Calculated properties

Calculations on Au2In2Sb [P-3m1, No. 164] with DFT-HSE06 yield a computed band gap of 0.0 eV.

Calculations on Mg3Zn2O5 [I4/mmm] (at 6 GPa) with SCAN+rVV10 yield a computed band gap of 2.9 eV.

With DFT-HSE06, we obtain for B2 MoAl a computed band gap of 0.0 eV.

Calculations on Co2WSi2 [Fmmm] with DFT-r2SCAN yield a computed band gap of 0.0 eV.